Cl on O's site in Ag10Si4O13 [P-1] (site 2i at 0.18 0.12 0.22) was studied in HSE06 hybrid DFT, where its trap level Et − Ev (+/0) equals 1.58 eV and its trap depth Ec − Et (+/0) equals 0.05 eV.

Within HSE06 hybrid DFT, antisite O on the F sublattice (O_F) in Ba2F4O3W [Cc] (Wyckoff site 4a, x = 0.19, y = 0.08, z = 0.89) is found to have a trap level Et − Ev (2+/+) of 0.80 eV, a trap depth Ec − Et (2+/+) of 4.49 eV, a trap level Et − Ev (+/0) of 1.98 eV, a trap depth Ec − Et (+/0) of 3.31 eV, a trap level Et − Ev (0/-) of 2.09 eV and a trap depth Ec − Et (0/-) of 3.20 eV.

Interstitial vanadium in ε-silver vanadium oxide [C2/m] was studied in DD-RSH-CAM, where its trap level Et − Ev (5+/4+) equals 0.83 eV and its trap depth Ec − Et (5+/4+) equals 1.99 eV.

Within HSE06 hybrid DFT, interstitial Al (Al_i) in yttrium monoaluminate perovskite (remark: further charges may be stable) is found to have a trap level Et − Ev (3+/2+) of 4.72 eV, a trap depth Ec − Et (3+/2+) of 2.71 eV, a trap level Et − Ev (2+/+) of 4.81 eV and a trap depth Ec − Et (2+/+) of 2.62 eV.

A S vacancy defect (Vac_S) in Ag2In2SSe3 [C2] was studied in DD-RSH-CAM, where its trap level Et − Ev (2+/0) equals 0.57 eV and its trap depth Ec − Et (2+/0) equals 0.98 eV.

Within r2SCAN with HSE06 band edges, antisite Si on the As sublattice (Si_As) in chalcopyrite magnesium silicon arsenide [I-42d] is found to have a trap level Et − Ev (0/-) of 0.80 eV and a trap depth Ec − Et (0/-) of 1.01 eV.

A N vacancy defect (Vac_N) in Ba3C3IrN3 [P63/m] was studied in DD-RSH-CAM, where its trap level Et − Ev (+/0) equals 0.90 eV, its trap depth Ec − Et (+/0) equals 0.59 eV, its trap level Et − Ev (0/-) equals 1.16 eV and its trap depth Ec − Et (0/-) equals 0.33 eV.

Interstitial Mo (Mo_i) in MoS4W [P-6m2] was studied in HSE06 hybrid DFT, where its trap level Et − Ev (3+/2+) equals 0.46 eV, its trap depth Ec − Et (3+/2+) equals 0.91 eV, its trap level Et − Ev (2+/+) equals 1.05 eV and its trap depth Ec − Et (2+/+) equals 0.31 eV.